Compound, Symmetry, System, Functional, Result
In2O3, Pbcn, +1.5% biaxial strain in the (010) plane, DFT-PBEsol, lowest optical phonon frequency at Γ (imaginary shown as negative) 90.44 cm⁻¹
orthorhombic indium titanate, "Cmcm, orthorhombic", -, PET-OMat-S (machine-learned potential), volume per atom 13.8 A^3/atom